First-principles data

## a-SiO2 with 4.1 OH/nm², reaction O-H* + O-Mn(C5H5)* → (O)2Mn* + CpH (later ligand exchange; following O-H* + MnCp2 → O-Mn(C5H5)* + CpH; the grafted Mn is bonded to one O and one OH of the surface), 1.45 nm² cell
HSE06-D3(BJ)//r2SCAN+rVV10 results
remark: r2SCAN+rVV10 missed its lab check on barriers; one patch of a glass that a learned potential made
forward activation energy: 0.69 eV
reverse barrier from the adsorbed products: 0.54 eV
overall reaction barrier, maximum energy rise from any state to a subsequent state, including product desorption: 1.37 eV